BaTeSe₂ [P4mm], (001) in-plane biaxial strain of +2% | WC | V/N: 32 Å³ per atom